DFT results

Ni₂FeMn(100) slab (space group I4̄m2), film thickness 3.6 Å
functional: PBE
surface energy: 1.94 J/m2

YbSi, (001)-cut slab, roughly 8 angstroms thick
functional: PBEsol
remark: doubtful
density of states within about 0.2 eV of the Fermi level: 0.512 states/eV per atom